Task: estimate the r²SCAN result for ordered WSe₀.₅Te₁.₅ (space group Pm).
Answer: density of electronic states g(E) within roughly 0.4 eV on either side of the Fermi level 0.226 states/eV per atom